Ba2SiSe4 (P21/m), n-type carriers by r2SCAN + SOC => Seebeck coefficient at 300 K (doping 1e+18 per cm³) -540 μV/K, Seebeck coefficient at 300 K (doping 1e+19 per cm³) -343 μV/K, Seebeck coefficient at 300 K (doping 1e+20 per cm³) -157 μV/K, Seebeck coefficient at 300 K (doping 1e+21 per cm³) -50 μV/K